{"compound": "In5MnPt6", "space_group": "Immm", "method": "DFT-HSE06", "calculated band gap [eV]": 0.00}
{"compound": "Zr4Al", "space_group": "I4/mmm", "method": "DFT (LDA)", "calculated band gap [eV]": 0.00}
{"compound": "Ag2SiTe3", "space_group": "Cm", "system": "shear strain of +2.25% between the [100] and [010] directions", "method": "DFT-HSE06", "calculated band gap [eV]": 0.00}
{"compound": "Pb5SnS5Te", "space_group": "P3m1", "method": "DFT-r2SCAN", "calculated band gap [eV]": 0.37}
{"compound": "Ga4Al2PSb5", "space_group": "P3m1", "system": "+2.25% [1-100] uniaxial strain, lateral dimensions fixed", "method": "DFT-r2SCAN", "remark": "doubtful: the gap is so narrow that the bands may be crossed or inverted", "calculated band gap [eV]": 0.03}
{"compound": "TaCoRh6", "space_group": "P4/mmm", "method": "DFT-HSE06", "calculated band gap [eV]": 0.00}
{"compound": "MoSiC2", "space_group": "P-4m2", "system": "at 5 GPa", "method": "DFT (LDA)", "calculated band gap [eV]": 0.00}
{"compound": "Ni4In3Sn3", "space_group": "P2/c", "method": "N12", "calculated band gap [eV]": 0.00}
{"compound": "Cu2CdSnSe3Te", "space_group": "Amm2", "method": "DFT-HSE06", "calculated band gap [eV]": 0.37}
{"compound": "Pb2Mg2SSe3", "space_group": "P3m1", "method": "GW (G₀W₀@HSE06)", "calculated band gap [eV]": 2.10}
{"compound": "Mg6FeCoC8", "space_group": "P-1", "method": "DFT-HSE06", "calculated band gap [eV]": 0.00}
{"compound": "CdHgZn6Te8", "space_group": "Cm", "system": "+1.5% uniaxial deformation along [010]", "method": "DFT-HSE06", "calculated band gap [eV]": 1.47}
{"compound": "FePd2Ni", "space_group": "P2/m", "system": "pressurized to 4 GPa", "method": "DFT (LDA)", "calculated band gap [eV]": 0.00}
{"compound": "Ca2GeF8", "space_group": "C2/m", "method": "DFT-HSE06", "calculated band gap [eV]": 7.88}
{"compound": "Li2ZnBr2I2", "space_group": "P1", "system": "+1% uniaxial deformation along [010]", "method": "DFT-HSE06", "calculated band gap [eV]": 4.55}
{"compound": "β-Si3N4", "system": "-0.8% uniaxial deformation along [0001]", "method": "HSE06@PBE", "calculated band gap [eV]": 5.97, "measured": "unstrained Si3N4 (amorphous): band gap = 5.0 eV (stoichiometric)"}